First-principles data

Calculations on Zn<sub>3</sub>P<sub>2</sub>O<sub>8</sub> (P-1, #2) with r2SCAN+D4 yield a reciprocal of the direction-averaged inverse hole effective mass of 1.692 mₑ.
Calculations on C<sub>10</sub>H<sub>6</sub>Tl<sub>2</sub>F<sub>4</sub>N<sub>4</sub> (C2/m, #12) (P = 1 GPa) with rVV10 (remark: doubtful) yield a reciprocal of the direction-averaged inverse hole effective mass of 2.323 mₑ.
Calculations on Ca<sub>3</sub>SnO<sub>5</sub> (I4/mcm, #140) with GGA-PBEsol yield a reciprocal of the direction-averaged inverse hole effective mass of 1.889 mₑ.
With MS2, we obtain for Li<sub>2</sub>SiSeO<sub>6</sub> (R3, #146) a reciprocal of the direction-averaged inverse hole effective mass of 2.921 mₑ.
With HSE06+D3(BJ), we obtain for C10H6Cl6N2O2 (P-1) (remark: doubtful) a reciprocal of the direction-averaged inverse hole effective mass of 4.854 mₑ.
With rev-vdW-DF2, we obtain for hafnium trisulfide (P2<sub>1</sub>/m, #11) (+3% uniaxial deformation along [100]) a reciprocal of the direction-averaged inverse hole effective mass of 0.638 mₑ, an E<sub>strained</sub> − E<sub>unstrained</sub> of 5.502 meV atom⁻¹ and a uniaxial stress (tension positive) of 2.880 GPa.
With GLLB-SC, we obtain for SrPdF<sub>6</sub> (R-3m, #166) (remark: doubtful) a reciprocal of the direction-averaged inverse hole effective mass of 3.844 mₑ.
With mBJ, we obtain for orthorhombic magnesium silicon nitride (-0.8% uniaxial deformation along [001]) a reciprocal of the direction-averaged inverse hole effective mass of 1.637 mₑ.
With mTASK, we obtain for scandium mononitride (P4<sub>2</sub>/mnm, #136) (fixed GaN cell) a reciprocal of the direction-averaged inverse hole effective mass of 1.424 mₑ.
With r2SCAN+D3(BJ), we obtain for Ga<sub>3</sub>AlPAs<sub>3</sub> (P3m1, #156) (+2% biaxial (10-10) strain at constant perpendicular cell length) a reciprocal of the direction-averaged inverse hole effective mass of 0.186 mₑ.
With GGA-PBEsol, we obtain for C<sub>4</sub>H<sub>6</sub>O<sub>2</sub>Se<sub>2</sub> (P-1, #2) a reciprocal of the direction-averaged inverse hole effective mass of 3.431 mₑ.
With TM, we obtain for K<sub>3</sub>Rb<sub>2</sub>AuO<sub>2</sub>Te (P-4m2, #115) (remark: doubtful) a reciprocal of the direction-averaged inverse hole effective mass of 1.925 mₑ.
With r²SCAN, we obtain for HfSnO4 (P-4m2) (at 12 GPa) a reciprocal of the direction-averaged inverse hole effective mass of 1.491 mₑ.
Calculations on WSSe (Pm, #6) (+0.75% uniaxial deformation along [001]) with rev-vdW-DF2 yield a reciprocal of the direction-averaged inverse hole effective mass of 0.823 mₑ, an E<sub>strained</sub> − E<sub>unstrained</sub> of 0.090 meV atom⁻¹ and a uniaxial stress (tension positive) of 0.344 GPa.
Calculations on C<sub>4</sub>Cl<sub>4</sub>S<sub>3</sub> (P-1, #2) with r2SCAN+D3(BJ) (remark: doubtful) yield a reciprocal of the direction-averaged inverse hole effective mass of 3.832 mₑ.
With r²SCAN, we obtain for Ca<sub>2</sub>Pd<sub>2</sub>TeSeO<sub>12</sub> (C2, #5) (remark: doubtful) a reciprocal of the direction-averaged inverse hole effective mass of 4.637 mₑ.
Calculations on RbPbAs (P6<sub>3</sub>mc, #186) with MVS yield a reciprocal of the direction-averaged inverse hole effective mass of 0.487 mₑ.
Calculations on Ruddlesden–Popper Sr3Ti2O7 (I4/mmm) with r2SCAN-L yield a reciprocal of the direction-averaged inverse hole effective mass of 1.447 mₑ.
Calculations on C<sub>4</sub>H<sub>5</sub>BrN<sub>2</sub>O (P-1, #2) with TASK yield a reciprocal of the direction-averaged inverse hole effective mass of 3.429 mₑ.
Calculations on C<sub>6</sub>Al<sub>2</sub>Cl<sub>10</sub>N<sub>2</sub>S<sub>4</sub> (P-1, #2) (+2% uniaxial deformation along [001]) with r2SCAN+D4 (remark: doubtful) yield a reciprocal of the direction-averaged inverse hole effective mass of 3.451 mₑ.
Calculations on MgSn<sub>2</sub>Br<sub>6</sub> (C2/m, #12) with GLLB-SC yield a reciprocal of the direction-averaged inverse hole effective mass of 1.267 mₑ.
With GGA-PBEsol, we obtain for SnCdTe<sub>2</sub> (R3m, #160) a reciprocal of the direction-averaged inverse hole effective mass of 0.358 mₑ.
Calculations on MoOBrCl<sub>3</sub> (P1, #1) with rev-vdW-DF2 (remark: doubtful) yield a reciprocal of the direction-averaged inverse hole effective mass of 2.412 mₑ.
Calculations on C20H17N3O3 (P1) (at 4 GPa) with TPSS (remark: doubtful) yield a reciprocal of the direction-averaged inverse hole effective mass of 5.035 mₑ.